First-principles data

HSE06 gives the (101) facet of tetragonal Hf5RhSb2 in I4/mcm (slab thickness = 12.2 Å) a density of electronic states g(E) within roughly 0.2 eV on either side of the Fermi level of 0.638 states/eV per atom. HSE06 predicts that the (010) surface of MnIr5 in Cmmm (11.4 Å film) has a density of electronic states g(E) within roughly 0.2 eV on either side of the Fermi level of 0.719 states/eV per atom, a spin polarisation of the electronic states near the Fermi level of 23.83 % and a largest on-site spin moment of 3.805 Bohr magnetons. HSEsol+SOC gives the (100) surface of BaInP in P4/nmm (11.3 Å film) a density of electronic states g(E) within roughly 0.2 eV on either side of the Fermi level of 0.216 states/eV per atom. optPBE-vdW predicts that the (101) facet of tetragonal Ti2Ru3Ga in P4/mmm (slab thickness = 11.5 Å) has a density of electronic states g(E) within roughly 0.2 eV on either side of the Fermi level of 0.509 states/eV per atom. LDA gives a 2D form of monoclinic SnSbTe3 in P2_1/m (N = 2 layers) a density of electronic states g(E) within roughly 0.2 eV on either side of the Fermi level of 0.507 states/eV per atom. vdW-DF3-opt2 predicts that the (100) facet of orthorhombic Hf3NiGe2 in Pnma (slab thickness = 15.9 Å) has a density of electronic states g(E) within roughly 0.2 eV on either side of the Fermi level of 0.655 states/eV per atom. HSE06 predicts that the (010) facet of monoclinic PtPdTeSe3 in Pc (slab thickness = 18.0 Å) has a density of electronic states g(E) within roughly 0.2 eV on either side of the Fermi level of 0.241 states/eV per atom. EV93 predicts that the (010) surface of Zr2TiRuN4 in P21/m (8.0 Å film) has a density of electronic states g(E) within roughly 0.2 eV on either side of the Fermi level of 0.361 states/eV per atom. PBEsol predicts that a (100) surface slab of TaIr2Ga (thickness ≈ 8 Å, indexed as {110} in the underlying tetragonal cell, Si substituted for the outermost Ga) (remark: doubtful) has a density of electronic states g(E) within roughly 0.2 eV on either side of the Fermi level of 0.637 states/eV per atom. HSE06 gives the (100) facet of orthorhombic AgCu2Al in Pmmn (slab thickness = 4.3 Å) a density of electronic states g(E) within roughly 0.2 eV on either side of the Fermi level of 0.414 states/eV per atom. HSE06 predicts that the (001) surface of Ta3Mo in Pmma (9.2 Å film) has a density of electronic states g(E) within roughly 0.2 eV on either side of the Fermi level of 0.781 states/eV per atom. LDA predicts that the (100) facet of tetragonal BaZnAlSi2 in I-4m2 (slab thickness = 8.9 Å) has a density of electronic states g(E) within roughly 0.2 eV on either side of the Fermi level of 0.335 states/eV per atom. OFR2 predicts that Sr2Pd3 in Cmce has a density of electronic states g(E) within roughly 0.2 eV on either side of the Fermi level of 0.264 states/eV per atom. HSE06 gives the (10-11) facet of rhombohedral Co5Te6 in R-3 (slab thickness = 10.8 Å) a density of electronic states g(E) within roughly 0.2 eV on either side of the Fermi level of 0.365 states/eV per atom. PBEsol predicts that the (11-20) facet of hexagonal TaMo2CN2 in P-6m2 (slab thickness = 8.7 Å) has a density of electronic states g(E) within roughly 0.2 eV on either side of the Fermi level of 0.390 states/eV per atom. PBEsol gives the (110) facet of tetragonal SrLa2Ag in P4mm (slab thickness = 5.3 Å) a density of electronic states g(E) within roughly 0.2 eV on either side of the Fermi level of 1.225 states/eV per atom.